Calculated properties

Crystal & Symmetry & Case & Functional & Scalar surface stress ½ Tr f (positive if tensile) [N/m] \\
\hline
Ba$_2$Ir$_3$O$_{10}$(100) & No. 12 & top layer a half-occupied layer of O, then O & r2SCAN & -0.1 \\
Gd$_3$Zn$_{11}$(011) & No. 71 & top layer a half-occupied layer of Zn, then Zn and Zn & r2SCAN & 0.7 \\
Sc$_4$SiS$_2$(130) & No. 63 & top layer ScSi, then 2 Sc & r2SCAN & 1.4 \\
Y$_{10}$Ga$_3$Sb$_3$(10$\bar{1}$1) & No. 189 & top layer a half-occupied layer of YGa, then YSb & r2SCAN & 0.4 \\